Simulation summary

| formula | symmetry | functional | remark | result |
|---|---|---|---|---|
| NbMo3 | P2/m | LDA | - | average DOS within approximately ±0.2 eV of the Fermi level 0.499 states/eV per atom; mean Fermi speed 7.424 10⁵ m/s |
| YAuGe | P6_3mc | r2SCAN+D3(BJ)-ATM+SOC | doubtful | average DOS within approximately ±0.2 eV of the Fermi level 0.126 states/eV per atom |